Computed values

## Ir4Nb5Rh (P4/mmm, No. 123), substitutional Pd on the Rh site, site fraction 1/4
r2SCAN+SOC results
density of states within about 0.4 eV of the Fermi energy: 0.800 states/eV per atom

## In4HgSeTe2 (P2/m)
DFT-r2SCAN results
density of states within about 0.4 eV of the Fermi energy: 0.353 states/eV per atom

## Ag14GaSn (Amm2, No. 38), neutral Ag monovacancy (site 6 of 7), supercell size: 32 atoms
DFT (LDA) results
density of states within about 0.4 eV of the Fermi energy: 0.290 states/eV per atom

## Fe2NiPt (I4/mmm, No. 139)
DFT-r2SCAN results
density of states within about 0.4 eV of the Fermi energy: 0.593 states/eV per atom
spin polarization ratio near the Fermi energy: -58.01 %
maximum local spin moment: 3.130 μ_B